Crystal & Case & Theory & Remark & Change in adsorption energy relative to the clean surface (positive = weaker binding) [eV] \\
\hline
NH2NH adsorbed at Ru(10-15) with 1.2 nm⁻² of pre-adsorbed chd & 1.69 nm² cell, chd: 1,3-cyclohexadiene & rev-vdW-DF2 & this method missed its lab check on clean surfaces; the clean surface was searched harder than the layer; the clean surface's cell may differ in width & 0.17 \\